DFT results

[SevenNet-l3i5 (machine-learned potential)] Cd5ZnSeTe5 (P3m1, #156), Br_Te center (site 4 of 5), on 1 of 15 sublattice sites: substitution energy E_sub = -0.47 eV